Simulation summary

Task: estimate the r²SCAN result for Cs substituting for Ba in Ba2LaRuO6 [P-1] (1/6 substitution) (remark: not the ground state).
Answer: total spin moment ms of the cell 8 Bohr magnetons and largest local spin magnetic moment μ_spin 1.670 Bohr magnetons

Q: What does HSE06 give for Sb substituting for S (site 1 of 2) in Zn2STe [R3m] (1 in 8) (remark: doubtful)?
A: The total spin moment ms of the cell is 0.000 Bohr magnetons and the largest local spin magnetic moment μ_spin is 0.000 Bohr magnetons.

Task: estimate the HSE06 result for Sb substituting for Te (4-fold site) in Cs2Te3 [Immm] (1/21 substitution).
Answer: total spin moment ms of the cell 1 Bohr magnetons and largest local spin magnetic moment μ_spin 0.398 Bohr magnetons

Q: What does HSE12 give for As substituting for S (site 5 of 6) in WVS3Te [P3m1] (1/18 substitution) (remark: doubtful: the run may have ended in a false, metastable or unconverged electronic or spin state)?
A: The total spin moment ms of the cell is 3.043 Bohr magnetons.

Task: estimate the MS-B86bl result for Bi substituting for S (site 1 of 2) in InPS2Se2 [P1] (1/12 substitution).
Answer: total spin moment ms of the cell 1 Bohr magnetons and largest local spin magnetic moment μ_spin 0.372 Bohr magnetons

Q: What does r²SCAN give for Co substituting for Ti in rutile TiO2 (1/16 substitution) (remark: doubtful)?
A: The total spin moment ms of the cell is 5 Bohr magnetons and the largest local spin magnetic moment μ_spin is 3.215 Bohr magnetons.

Task: estimate the vdW-DF2 result for As substituting for O (5-fold site) in BaAl2O4 [P6322] (1 in 24).
Answer: total spin moment ms of the cell 1.006 Bohr magnetons and largest local spin magnetic moment μ_spin 0.335 Bohr magnetons

Q: What does PBEsol give for O substituting for Br (site 2 of 2) in RbK2SbBr6 [R3] (1/18 substitution)?
A: The total spin moment ms of the cell is 1 Bohr magnetons and the largest local spin magnetic moment μ_spin is 0.183 Bohr magnetons.

Task: estimate the r²SCAN result for O substituting for Cl (next to 1 Mg and 2 Mn) in a sheet of Mg2MnCl6 (1 in 18).
Answer: total spin moment ms of the cell 14 Bohr magnetons and largest local spin magnetic moment μ_spin 4.559 Bohr magnetons

Task: estimate the mBEEF result for Ta substituting for Ti in AgCrTiS4 [I2_12_12_1] (1/4 substitution) (remark: doubtful: the moment doesn't fit the electron count, so bands are partly filled on this k-mesh).
Answer: total spin moment ms of the cell 12.77 Bohr magnetons and largest local spin magnetic moment μ_spin 3.074 Bohr magnetons

Q: What does PBEsol give for a neutral Pd vacancy in MnPd2O6 [P-31m] (27-atom cell)?
A: The total spin moment ms of the cell is 5 Bohr magnetons and the largest local spin magnetic moment μ_spin is 2.205 Bohr magnetons.

Q: What does MS1 give for C substituting for Se in zincblende BeSe (1/27 substitution) (remark: doubtful: the moment doesn't fit the electron count, so bands are partly filled on this k-mesh)?
A: The total spin moment ms of the cell is 1.184 Bohr magnetons and the largest local spin magnetic moment μ_spin is 0.259 Bohr magnetons.

Q: What does r²SCAN give for P substituting for S (site 3 of 3) in Ba6PtS5 [C2/m] (1/15 substitution)?
A: The total spin moment ms of the cell is 1 Bohr magnetons.

Task: estimate the LDA result for Sb substituting for S (next to 1 S) in BaPd2S4 [P2_1/m] (1/16 substitution).
Answer: total spin moment ms of the cell 0.944 Bohr magnetons and largest local spin magnetic moment μ_spin 0.214 Bohr magnetons

Q: What does HSE06+D3(BJ) give for In substituting for S in beta-GaS [P63/mmc] (1 in 16) (remark: doubtful)?
A: The total spin moment ms of the cell is 0.500 Bohr magnetons and the largest local spin magnetic moment μ_spin is 0.045 Bohr magnetons.

Task: estimate the LDA result for a neutral H vacancy (site 2 of 2) in Cs2PdH4 [P42/mnm] (28-atom cell).
Answer: total spin moment ms of the cell 1 Bohr magnetons and largest local spin magnetic moment μ_spin 0.260 Bohr magnetons

Task: estimate the HSE06 result for Al substituting for Ga in BaMnGa3 [P4/mmm] (1/18 substitution) (remark: doubtful).
Answer: total spin moment ms of the cell 0.247 Bohr magnetons and largest local spin magnetic moment μ_spin 3.165 Bohr magnetons

Q: What does MGGAC give for a neutral Al vacancy (site 4 of 6) in Al6NP4As [Pm] (48-atom supercell) (remark: doubtful: the moment doesn't fit the electron count, so bands are partly filled on this k-mesh)?
A: The total spin moment ms of the cell is 1.962 Bohr magnetons and the largest local spin magnetic moment μ_spin is 0.321 Bohr magnetons.

Task: estimate the r²SCAN result for the neutral Li interstitial in spinel Sc2MnS4 (28-atom supercell) (remark: not the ground state; doubtful: the moment doesn't fit the electron count, so bands are partly filled on this k-mesh).
Answer: total spin moment ms of the cell 19.12 Bohr magnetons and largest local spin magnetic moment μ_spin 4.330 Bohr magnetons

Task: estimate the PBE0 result for Na substituting for Pt in 1T-PtS2 (1/9 substitution) (remark: doubtful).
Answer: total spin moment ms of the cell 0.000 Bohr magnetons and largest local spin magnetic moment μ_spin 0.000 Bohr magnetons

Q: What does vdW-DF-cx give for a neutral Ga vacancy (site 1 of 5) in InGa5AlAs7 [R3m] (42-atom supercell) (remark: doubtful: the moment doesn't fit the electron count, so bands are partly filled on this k-mesh)?
A: The total spin moment ms of the cell is 0.861 Bohr magnetons and the largest local spin magnetic moment μ_spin is 0.116 Bohr magnetons.

Q: What does PBEsol+D3 give for As substituting for Se in a sheet of Sn3S4Se2 (doped with 25% arsenic) (remark: doubtful)?
A: The total spin moment ms of the cell is 0.319 Bohr magnetons and the largest local spin magnetic moment μ_spin is 0.053 Bohr magnetons.

Q: What does vdW-DF-C09 give for Mg substituting for In in InAl3PAs3 [Pmm2] (1 in 4) (remark: doubtful)?
A: The total spin moment ms of the cell is 0.234 Bohr magnetons and the largest local spin magnetic moment μ_spin is 0.093 Bohr magnetons.

Q: What does r²SCAN-L give for Se substituting for Cl in Cs2NaIrCl6 [P-3m1] (1/18 substitution)?
A: The total spin moment ms of the cell is 1.002 Bohr magnetons and the largest local spin magnetic moment μ_spin is 0.383 Bohr magnetons.

Task: estimate the rMS-RPBEl result for a neutral H interstitial in zinc-blende BePo [F-43m] (32-atom cell).
Answer: total spin moment ms of the cell 1 Bohr magnetons

Task: estimate the r²SCAN result for Fe substituting for Si in X1-La2SiO5 (1/4 substitution).
Answer: total spin moment ms of the cell 4 Bohr magnetons and largest local spin magnetic moment μ_spin 2.923 Bohr magnetons

Task: estimate the r²SCAN result for Fe4Pt3Ni [C2/m].
Answer: total spin moment ms of the cell 56.98 Bohr magnetons and largest local spin magnetic moment μ_spin 3.251 Bohr magnetons

Task: estimate the r²SCAN result for a neutral Al vacancy (site 6 of 7) in Al7P3As4 [P1] (28-atom supercell) (remark: doubtful: the moment doesn't fit the electron count, so bands are partly filled on this k-mesh).
Answer: total spin moment ms of the cell 2.331 Bohr magnetons and largest local spin magnetic moment μ_spin 0.321 Bohr magnetons

Q: What does HLE17 give for Na substituting for Ti in geikielite (MgTiO3) (1/8 substitution)?
A: The total spin moment ms of the cell is 3 Bohr magnetons and the largest local spin magnetic moment μ_spin is 0.639 Bohr magnetons.

Task: estimate the HSE06 result for neutral Hf on the Mn site in HfNbMnCo [F-43m] (32-atom supercell).
Answer: total spin moment ms of the cell 12.08 Bohr magnetons and largest local spin magnetic moment μ_spin 1.771 Bohr magnetons

Task: estimate the MVS result for Ir substituting for Mg in wolframite-type MgMoO4 (1/4 substitution).
Answer: total spin moment ms of the cell 1.001 Bohr magnetons and largest local spin magnetic moment μ_spin 0.332 Bohr magnetons

Task: estimate the AM05 result for Mn substituting for Li in LiNbO2 [P63/mmc] (25% Mn).
Answer: total spin moment ms of the cell 4 Bohr magnetons and largest local spin magnetic moment μ_spin 3.796 Bohr magnetons